Simulation summary

Calculations on Au2CdSiTe4 [I-42m] with HSE12s yield a calculated bandgap of 0.5 eV. Calculations on VHf2SeS5 [Cm] (at 1 GPa) with rVV10 yield a calculated bandgap of 0.0 eV. With r2SCAN+D4, we obtain for Bi2 Ga1 S6 Sb1 [R3m, no. 160] (at 6 gigapascals) a calculated bandgap of 0.2 eV. With MS1, we obtain for Co3 Ni1 Si4 Ti2 [C222, no. 21] a calculated bandgap of 0.0 eV. With DFT-r2SCAN, we obtain for Cu2 Ge1 Hg1 O1 Te3 [Cm, no. 8] a calculated bandgap of 0.0 eV. Calculations on ordered Cd0.5Hg0.5Se0.5Te0.5 [P4/nmm, no. 129] with HSE12s yield a calculated bandgap of 0.0 eV. With DFT-HSE06, we obtain for Ba3 O9 Ti2 Zr1 [Pmm2, no. 25] ((010)-plane biaxial strain: +3%, cell clamped out of plane) a calculated bandgap of 3.5 eV. Calculations on Hf1 Se6 Ti1 Zr1 [Cm, no. 8] (+2% strain along [100], no Poisson relaxation) with r2SCAN+D3(BJ) yield a calculated bandgap of 0.3 eV.